When CsRbMnCl$_{4}$Br$_{2}$ (space group No. 119) is calculated with PET-OMat-S (machine-learned potential), the Hill shear modulus is 4.60 GPa, the isotropic Young's modulus in the Voigt–Reuss–Hill (VRH) scheme is 11.87 GPa, the single-crystal elastic constant C11 is 17.61 GPa, the single-crystal elastic constant C12 is 5.59 GPa, the single-crystal elastic constant C13 is 6.54 GPa and the single-crystal elastic constant C33 is 12.86 GPa.
When tetragonal CHN (space group No. 107) is calculated with LDA (remark: doubtful: it relaxed to a cell whose proportions differ from the given one's by over 8%; without LO-TO splitting), the maximum zone-center phonon frequency (no LO-TO splitting) is 2852 cm-1.
When Zr$_{3}$MoC$_{4}$ (space group No. 139) is calculated with PBEsol, the single-crystal elastic constant C33 is 566.0 GPa, the single-crystal elastic constant C44 is 159.1 GPa, the Poisson's ratio (Voigt–Reuss–Hill average) is 0.214, the speed of sound (longitudinal, polycrystalline) is 8.390 km s⁻¹, the transverse sound velocity v$_{t}$ of the polycrystalline aggregate is 5.059 km s⁻¹ and the Debye temperature from elastic constants is 728.4 K.
When HfGeSeTe$_{3}$ (space group No. 36) (at 2 GPa) is calculated with r2SCAN+D3(BJ), the calculated smallest valence-to-conduction band gap at the same k-point is 0.566 eV.
We ran PBEsol on Ba$_{2}$Sr$_{4}$N$_{3}$H$_{3}$ (space group No. 12) and found that its electron band mass is 0.54 m_e.
When Zr$_{6}$CBi (space group No. 148) (on the lattice of Zr6CSb) is calculated with HSE06, the single-crystal elastic constant C33 is 209.7 GPa, the single-crystal elastic constant C44 is 62.36 GPa, the Poisson's ratio (Voigt–Reuss–Hill average) is 0.275, the speed of sound (longitudinal, polycrystalline) is 5.212 km s⁻¹, the transverse sound velocity v$_{t}$ of the polycrystalline aggregate is 2.902 km s⁻¹ and the Debye temperature from elastic constants is 349.6 K.
We ran PET-OMAD-S (machine-learned potential) on Cu$_{3}$AgAl$_{3}$ (space group No. 146) and found that its atomic volume is 13.7 Å³ per atom.
When NaInSbH (space group P63mc) is calculated with PET-MAD-S 1.6 (machine-learned potential) (remark: without LO-TO splitting), the maximum zone-center phonon frequency (no LO-TO splitting) is 1523 cm-1.
We ran r2SCAN on HfIr$_{2}$NiGe$_{2}$ (space group No. 115) and found that its D(E) averaged from about 0.2 eV below to about 0.2 eV above E$_{F}$ is 0.675 states/eV per atom.
When ordered Sn$_{0.5}$Ge$_{0.5}$Si$_{2}$N$_{4}$ (space group No. 6) (+1% uniaxial strain along [100]) is calculated with GFN1-xTB (tight binding), the atomic volume is 11.8 Å³ per atom.
We ran PET-OMAD-S (machine-learned potential) on Li$_{3}$Nb$_{2}$S$_{11}$ (space group No. 15) and found that its softest optical mode frequency at q = 0 (negative if unstable) is 21.94 cm-1.
When TiMnAs (space group No. 189) is calculated with LDA (remark: doubtful: it includes the strain energy of another functional's geometry), the E$_{f}$ is -0.74 eV per atom.
When ordered ZrPtSn$_{0.25}$Ge$_{0.25}$Si$_{0.5}$ (space group No. 6) is calculated with HSE06, the atomic volume is 19.6 Å³ per atom.
We ran PBEsol on URe$_{2}$ (space group No. 63) (+3% biaxial strain in the (001) plane) and found that its D(E) averaged from about 0.4 eV below to about 0.4 eV above E$_{F}$ is 1.704 states/eV per atom, its strain energy E$_{s}$ is 30.77 meV per atom and its ⟨σ$_{∥}$⟩ (tension positive) is 9.107 GPa.
When CsCoS2 (space group Immm) (-1.5% biaxial strain in the (100) plane) is calculated with PET-OMat-S (machine-learned potential) (remark: doubtful: it relaxed to a cell whose proportions differ from the given one's by over 8%), the strain energy E$_{s}$ is 1.724 meV per atom and the ⟨σ$_{∥}$⟩ (tension positive) is -0.629 GPa.
We ran LDA (VWN) on elemental chlorine (Cl) (space group No. 139) and found that its D(E) averaged from about 0.2 eV below to about 0.2 eV above E$_{F}$ is 0.441 states/eV per atom and its mean carrier speed at the Fermi energy is 11.36 10⁵ m/s.